{"compound": "KYP2O7", "space_group": "Cmcm", "method": "DFT (r2SCAN)", "heat of formation [eV atom⁻¹]": -2.9}
{"compound": "Ba4SeCl6", "space_group": "Imm2", "method": "r2SCAN+rVV10", "heat of formation [eV atom⁻¹]": -2.9}
{"compound": "C10H12N2O5", "space_group": "P21", "method": "r2SCAN+rVV10", "heat of formation [eV atom⁻¹]": -0.4}
{"compound": "Zr3Au4Ge4", "space_group": "Pm", "method": "DFT (r2SCAN)", "heat of formation [eV atom⁻¹]": -0.5}
{"compound": "AcPO4", "space_group": "P21/c", "method": "DFT (r2SCAN)", "heat of formation [eV atom⁻¹]": -3.3}
{"compound": "SrLa2Y", "space_group": "R3m", "method": "DFT (r2SCAN)", "heat of formation [eV atom⁻¹]": 0.1}
{"compound": "Na2InNpCl8", "space_group": "P-1", "method": "r2SCAN+rVV10", "heat of formation [eV atom⁻¹]": -2.0}
{"compound": "Ba4CaHf3O12", "space_group": "Im-3m", "method": "DFT (r2SCAN)", "heat of formation [eV atom⁻¹]": -3.3}
{"compound": "MnScSe3", "space_group": "C2/m", "method": "DFT (r2SCAN)", "heat of formation [eV atom⁻¹]": -1.3}
{"compound": "Rb3CrPu2Te6", "space_group": "C2/m", "method": "r2SCAN+rVV10", "heat of formation [eV atom⁻¹]": -1.2}
{"compound": "ScTiNi4Al2", "space_group": "P4/mmm", "method": "DFT (r2SCAN)", "heat of formation [eV atom⁻¹]": -0.6}
{"compound": "Mg2Ir2Si", "space_group": "Immm", "method": "DFT (r2SCAN)", "heat of formation [eV atom⁻¹]": -0.6}
{"compound": "HgVBr2", "space_group": "P2/c", "method": "r2SCAN+U+rVV10", "heat of formation [eV atom⁻¹]": -0.8}
{"compound": "Nb2CoB2", "space_group": "P4/mbm", "method": "DFT (r2SCAN)", "heat of formation [eV atom⁻¹]": -0.7}
{"compound": "GdY2N3", "space_group": "P-3m1", "method": "DFT (r2SCAN)", "heat of formation [eV atom⁻¹]": -1.9}
{"compound": "NaSr3OsO6", "space_group": "R-3c", "method": "DFT (r2SCAN)", "heat of formation [eV atom⁻¹]": -2.4}